DFT-r2SCAN predicts that Mn2RuTlTe in P4/nmm has a misfit strain for the best symmetry-preserving match to Fe(001) of 1.5 %, a MCIA on the iron (001) substrate for mismatch up to 2% of 16 Å² and an epitaxial strain on Fe(001) (best simple match) of 1.5 %.